Calculated properties

According to r²SCAN+rVV10, C₂₆H₁₈Cl₂N₂Pd (space group P1̄, #2) has a hole mass (at 17° from c) of 1.4 m_e, a hole mass (at 20° from the normal to the ac plane) of 3.2 m_e and a hole mass (at 20° from a) of 10 m_e.
At the r2SCAN level, Ca₄Zn₂N (space group I4₁/amd, #141) shows a states at the Fermi level per eV per atom of its element (Ca 3d) of 0.45, a states at the Fermi level per eV per atom of its element (Zn 3d) of 0.004 and a states at the Fermi level per eV per atom of its element (N 2p) of 0.054.